Calculated properties

Formula & Method & Remark & Zero-point vibrational correction to the crossing barrier from the adsorbed minimum [eV] \\
\hline
single Si atom on a pristine freestanding h-BN monolayer & r2SCAN+rVV10 & bonds of the sheet break open; the atom probably desorbs more easily than it passes; assumes that the spin changes freely & 0.05 \\